DFT results

We ran r2SCAN meta-GGA on Ti$_{3}$PbO$_{7}$ (P2$_{1}$/m) and found that its mean atomic volume is 12.2 Å³ per atom.